DFT results

According to r²SCAN, cubic cesium manganese chloride has a length of lattice vector a of 5.097 Å. As measured, it has a = 5.111 Å (CsMnCl3 III (cubic perovskite), high-pressure form).
At the r2SCAN+D3(BJ) level, Ti7AgZn6O21 (space group P1) (middle pair) shows a total magnetic moment per cell of 2 μB, a largest single-site spin moment (m_max) of 0.708 μB and a pairwise interaction energy ΔE_int (positive = repulsive) of -0.292 eV.
According to r²SCAN, a Re_Cu center in CuAu3 (space group Pm-3m) (1 in 8) has a length of lattice vector a of 4.019 Å, a ⟨d⟩ from the doped site to its 12 NNs of 2.846 Å and a volume change per atom of 0.558 %.
According to PET-OMAD-S (machine-learned potential), a S_P^0 center in Sc4Sb2PS (space group P2/m) (32-atom cell, from the pure elements) has a defect formation enthalpy ΔHf of -0.8 eV.
At the LDA level, the (001) surface of ZrCrB (space group P4/nmm) (6.7 Å film) shows a N(E) within ~0.2 eV of EF of 0.858 states/eV per atom.
According to GGA-PBEsol, InAgPdRh (space group F-43m) has an elastic modulus C44 of 96.85 GPa, a Poisson's ratio νH in the Hill approximation of 0.351, a vL (polycrystal) of 4.611 km s⁻¹, a polycrystalline shear wave velocity of 2.207 km s⁻¹ and a Debye characteristic temperature from elastic data of 294.0 K.
According to r²SCAN, the (110) surface of GaGe2Bi (space group I-42d) (10.6 Å film) has a nearest-neighbor distance averaged over all atoms of 2.537 Å, a slab thickness between the outermost nuclei of 9.290 Å and a closest atom–atom distance of 2.436 Å.
At the r2SCAN+rVV10 level, HfCoF6 (space group Fm-3m) shows a largest single-site spin moment (m_max) of 2.711 μB.
According to GGA-PBEsol, the (100) Pd2Pt5Mg surface (space group I4/mmm) (7.8 Å film) has a computed energy gap of 0.0 eV.
At the r²SCAN level, the (11-20) RuLa2Si surface (space group R3m) (10.4 Å film) shows a N(E) within ~0.2 eV of EF of 0.886 states/eV per atom.
At the AM05 level, a neutral Ni-on-Zn antisite (site 3 of 3) in Ni4AuZn3 (space group Pmma) (32-atom cell) shows a N(E) within ~0.4 eV of EF of 0.787 states/eV per atom.
At the r²SCAN level, the (001) SnPdBa surface (space group P213) (7.1 Å film) shows a work function Φ of 3.3 eV.
At the vdW-DF2 level, a Cl_S center (site 2 of 2) in Sc4CS3 (space group I4/mmm) (1 in 12) shows a N(E) within ~0.4 eV of EF of 0.397 states/eV per atom.
At the HSE12s level, a Zn_Al center (next to 8 Al and 4 Rh) in Al5Rh2 (space group P63/mmc) (1 in 20) shows a N(E) within ~0.4 eV of EF of 0.191 states/eV per atom.
According to MS-B86bl, a Si_As center in Sc2AsO (space group R-3m) (1 in 7) has a N(E) within ~0.4 eV of EF of 0.369 states/eV per atom.
According to HSE, a Mo_V center in L12 Co3V (1 in 8) has a N(E) within ~0.4 eV of EF of 0.413 states/eV per atom.
At the LDA level, Pb substituting for Cu in CuO (space group P42/mmc) (5% Pb) shows a N(E) within ~0.4 eV of EF of 0.528 states/eV per atom.
At the BEEF-vdW level, the (100) SnCuBa surface (space group P4/nmm) (11.7 Å film) (remark: doubtful: it includes the strain energy of another functional's geometry) shows an E_surf of 0.6 J m-2.
At the PET-OMAD-S (machine-learned potential) level, a Zn_Mg center (site 1 of 2) in ordered Mg0.5Hg0.5S (space group P1) (1 in 8) shows an energy of substitution of 1.2 eV.
At the r²SCAN level, a Cd_Bi center (site 1 of 2) in triclinic bismuth tantalate (1 in 4) shows a total magnetic moment per cell of 1 μB and a largest single-site spin moment (m_max) of 0.192 μB.
According to r²SCAN, an In_Mg center (13-fold site) in Bi4Pd5Mg4 (space group R3m) (25% In) has a length of lattice vector a of 4.621 Å, a c lattice constant of 45.48 Å, a ⟨d⟩ from the doped site to its 13 NNs of 3.099 Å and a volume change per atom of 1.604 %.
At the r²SCAN level, a P_Zn center in zinc-blende ZnTe (1 in 16) shows a length of lattice vector a of 6.138 Å and a volume change per atom of 1.218 %.
According to r²SCAN, the (010) surface of MgCd4SeTe4 (space group Cm) (9.1 Å film) has a computed minimum direct band gap of 2.043 eV.
According to r²SCAN, Sc substituting for Hf (site 4 of 4) in Hf7TiC8 (space group C2/m) (14.3% Sc) has a length of lattice vector a of 11.29 Å, a unit-cell edge length b of 6.517 Å, a c lattice constant of 5.637 Å, a ⟨d⟩ from the doped site to its 6 NNs of 2.323 Å and a volume change per atom of -0.004 %.